First-principles data

## bimolecular oxidative-addition reaction between IrH(PF3)3(g) and Si2H6(g) producing IrH(SiH3)2(PF3)3(g)
ωB97X-D3(BJ) results
Hirshfeld partial charge on the Ir atom of the first reactant: -0.23 e
Si–Si distance of the second reactant's reacting bond: 2.33 angstrom
Mayer bond order (MBO) of the second reactant's reacting Si–Si bond: 0.95
Hirshfeld charge of the reacting Si atom in the second reactant: 0.2 e

## bimolecular oxidative-addition reaction between IrH(PF3)3(g) and SiH2Cl2(g) producing IrH2(SiHCl2)(PF3)3(g)
ωB97X-D3(BJ) results
Hirshfeld partial charge on the Ir atom of the first reactant: -0.23 e
internuclear distance of the reacting Si–H bond in the second reactant: 1.47 angstrom
Mayer bond index for the Si-H bond that reacts in the second reactant: 0.94
silicon partial charge in reactant 2 (Hirshfeld scheme): 0.35 e